crystal  system  functional  remark  ⁷¹Ga C_Q [MHz]
low-density a-InGaZnO4 (ρ = 4.75 g/cm³)  Ga atom (bonded to 4 O; 3.95 Å from the defect) at interstitial H (charge +1; as a hydroxyl; nearest metals Ga at 2.6 Å, In at 2.8 Å, Ga at 2.9 Å, Zn at 3.0 Å and Zn at 3.4 Å)  LAK on r2SCAN geometries  such values missed their lab check; a learned potential made the glass  -18.3